Computed values

Within PBEsol on r2SCAN geometries, the model's 5 Al atoms bonded to four O and one N in the amorphous Al2O3 in a stack of amorphous Al2O3 film with TaN(001) top and bottom electrodes (remark: atoms' shifts narrowly missed their lab check; one small model of the interface; the stack has a lower, rebuilt form; the shift's zero is unsure by a few tenths of an eV; the frozen core made Al's shifts 12% off in test molecules) is found to have a mean initial-state Al 2p binding-energy shift (relative to the mean line 3 to 5.5 Å from the metal in the amorphous Al2O3) of 0.05 eV, a lowest initial-state Al 2p binding-energy shift (relative to the mean line 3 to 5.5 Å from the metal in the amorphous Al2O3) of -0.28 eV and a highest initial-state Al 2p binding-energy shift (relative to the mean line 3 to 5.5 Å from the metal in the amorphous Al2O3) of 0.42 eV.